Calculated properties

With MACE-MPA-0 (machine-learned potential), we obtain for Ag<sub>7</sub>Cu (space group No. 225) a volume of 17.4 Å³ per atom.